DFT results

crystal; space group; method; result
ordered CrTeBr₀.₅Cl₀.₅; Pmm2; r²SCAN+rVV10; "mean phonon frequency (Cr) 204 cm-1; mean phonon frequency (Te) 115 cm-1; mean phonon frequency (Br) 112 cm-1; mean phonon frequency (Cl) 170 cm-1"
Ba₃Sr₂CaTe₆; C2/m; r²SCAN+rVV10; "mean phonon frequency (Ba) 84 cm-1; mean phonon frequency (Sr) 106 cm-1; mean phonon frequency (Ca) 138 cm-1; mean phonon frequency (Te) 86 cm-1"